When GeBiSbSe₄ [I4̄m2] is calculated with PBE, the volume per atom is 27.4 Å3/atom.